First-principles data

[mBEEF] tetragonal AgCoHf4 [P4/mmm, No. 123], (110) slab, 8.9 Å film (remark: doubtful): WF = 3.90 eV
[DFT-LDA] triclinic Sn4Au2Pd [P-1, No. 2]: calculated band gap = 0.00 eV
[DFT (PBEsol)] hexagonal Hf4GePN2 [P-6m2, No. 187], neutral He in an interstitial position (He_i), 32-atom cell, from the pure elements: formation enthalpy = 2.88 eV
[optPBE-vdW] RuCo2CuAl4 [R-3m]: DOS near E_F (about ±0.4 eV) = 0.571 states/eV per atom